According to DFT-r2SCAN, WReO6 (tungsten rhenium oxide) (Pmma, No. 51) has a density of states within about 0.4 eV of the Fermi level of 0.130 states/eV per atom.
According to PBE+D3(BJ), a neutral Pt vacancy in SnPtSSe3 (P3m1) (24-atom cell) (remark: doubtful) has a density of states within about 0.4 eV of the Fermi level of 0.306 states/eV per atom.